DFT results

At the PBEsol level, a neutral P vacancy (4-fold site) in InBP2 (P3m1) (36-atom cell, from the pure elements) shows an energy of formation of -0.47 eV.

According to PBE, Nb₂TaCN₂ (Immm) has a D(E) averaged from about 0.2 eV below to about 0.2 eV above EF of 0.440 states/eV per atom.

At the PBE level, the ordered Hf₀.₅Zr₀.₅ (112̄0) surface (P6̄m2) (12.9 Å thick layer) shows an average distance from each atom to its closest neighbor of 3.068 Å, a slab thickness d between the centres of the outermost atoms of 10.98 Å and a shortest interatomic distance of 3.003 Å.

At the PBEsol level, NiCuSe2S2 (P2/m) shows a D(E) averaged from about 0.2 eV below to about 0.2 eV above EF of 0.547 states/eV per atom.

At the PBEsol level, SnGeSi4O12 (C222) shows an average nearest-neighbor distance around Sn (CN = 4) of 1.922 Å.

At the PBEsol level, Bi₂O₂Te (I4/mmm) (remark: doubtful: it includes the strain energy of another functional's geometry) shows an E_f of -0.98 eV atom⁻¹.

According to PBEsol, ordered Na₀.₂₅Li₀.₇₅Cl (Pm3̄m) has a G_VRH of 20.48 GPa, an isotropic Young's modulus in the Voigt–Reuss–Hill (VRH) scheme of 51.02 GPa, a largest normal-mode wavenumber at the simulation cell's Brillouin-zone center of 283.6 cm-1, a formation energy referenced to the Fm3̄m phases of LiCl and NaCl of 34.30 meV atom⁻¹, a Poisson's ratio νH in the Hill approximation of 0.245 and a polycrystalline P-wave velocity of 5.319 km s⁻¹.

According to r2SCAN+D3(BJ)+SOC, Sn₂HfS₅Se (Cm) (remark: doubtful: it includes the strain energy of another functional's geometry) has an E_f of -0.93 eV atom⁻¹.